Simulation summary

Compound & Symmetry & Case & Method & Remark & Result \\
\hline
MgCdZn3Te5 & No. 8 & - & r2SCAN+rVV10+SOC & - & hole effective mass (harmonic mean over directions) 0.225 m_e \\
KLiNb2O6 & No. 146 & - & GGA-PBEsol & doubtful & hole effective mass (harmonic mean over directions) 2.349 m_e \\
La2WN4 & No. 70 & - & BEEF-vdW & doubtful & hole effective mass (harmonic mean over directions) 1.460 m_e \\
SnPb5O8 & No. 2 & - & rev-vdW-DF2 & doubtful & hole effective mass (harmonic mean over directions) 2.735 m_e \\
Hf2TiSiC4 & No. 156 & - & HISS & doubtful & hole effective mass (harmonic mean over directions) 3.616 m_e \\
YBr3 & No. 148 & - & rVV10 & - & hole effective mass (harmonic mean over directions) 0.883 m_e \\
Cs2SbOF5 & No. 107 & - & r2SCAN+D3(BJ) & doubtful & hole effective mass (harmonic mean over directions) 3.157 m_e \\
InGaSe2 & No. 12 & - & r2SCAN+D3(BJ) & - & hole effective mass (harmonic mean over directions) 0.274 m_e \\
Ba3BiAsS8 & No. 156 & - & MS1 & - & hole effective mass (harmonic mean over directions) 1.019 m_e \\
LiFeCl4 & No. 82 & - & SCAN+rVV10 & - & hole effective mass (harmonic mean over directions) 1.976 m_e; maximum atom-resolved spin moment 3.916 μB \\
AgAlSeSO8 & No. 8 & - & HLE17 & doubtful & hole effective mass (harmonic mean over directions) 4.046 m_e \\
Pb6S2Te3Se & No. 8 & - & GGA-PBEsol & doubtful & hole effective mass (harmonic mean over directions) 0.107 m_e \\
ZrTeS4 & C2/m & sheet, 5 layers & rVV10 & - & hole effective mass (harmonic mean over directions) 0.203 m_e \\
CoAsO4 & No. 12 & - & HSE06+D3 & doubtful & hole effective mass (harmonic mean over directions) 2.672 m_e \\
Ag2SiTe3 & No. 9 & - & MS0 & - & hole effective mass (harmonic mean over directions) 0.182 m_e \\
TaMoReSe6 & Cm & - & rVV10 & - & hole effective mass (harmonic mean over directions) 1.220 m_e; shear modulus (VRH average) 29.73 GPa; E_VRH 74.23 GPa; Poisson's ratio (Hill) 0.248 \\